* α-cristobalite SiO2(101) with 4.9 single Si-OH groups per nm², reaction O-H* + SiMe3(NC4H8) → O-SiMe3* + pyrrolidine (first ligand exchange), 1.63 nm² slab cell: RPBE//r2SCAN+rVV10 (remark: r2SCAN+rVV10 missed its lab check on barriers; a higher saddle may lie on the way; a lower path may exist) transition-state energy relative to the adsorbed state 0.64 eV, TS energy vs. separated reactants 0.72 eV
* otherwise passivated Si(001)-(2×1):H surface, reaction B(CH3)3(g) → B(CH3)2* + CH3* (dissociative adsorption) at the two atoms of one dimer (bare Si and bare Si), periodic cell with a 2.36 nm² cross section: HSE06-D3(BJ)//r2SCAN+rVV10 with a ωB97M-V cluster correction (remark: r2SCAN+rVV10 missed its lab check on barriers) transition-state energy above the adsorbed reactants 0.01 eV, energy of the transition state with respect to the infinitely separated reactants -0.37 eV, energy barrier in the reverse direction 1.90 eV, overall energy barrier (largest rise from any state to a subsequent one) 0.01 eV
* β-Si3N4(0001) surface terminated with 6.0 OH nm⁻² and 6.0 NH nm⁻², reaction O-H* + HfCp2Cl2 → O-Hf(C5H5)2Cl* + HCl (HfCp2Cl2 = dichlorobis(cyclopentadienyl)hafnium), lateral cell area: 1.50 nm²: ωB97M-V//r2SCAN+rVV10 (remark: r2SCAN+rVV10 missed its lab check on barriers; the saddle may be that of another motion; the slab has a lower form) ΔE‡ (from the adsorbed state) 0.78 eV, apparent activation energy relative to the separated reactants -0.13 eV
* Si(001)-2x1:Cl, reaction GeH2(g) + Cl* → GeH2Cl* (insertion in a surface bond) at a surface Ge atom next to Ge, 2.36 nm² slab cell: RPBE//r2SCAN+rVV10 (remark: not checked against measurements; a barrierless path may exist) transition-state energy relative to the adsorbed state 0.04 eV, TS energy vs. separated reactants 0.23 eV, reverse barrier height E_b,rev 1.83 eV, overall energy barrier (largest rise from any state to a later one) 0.23 eV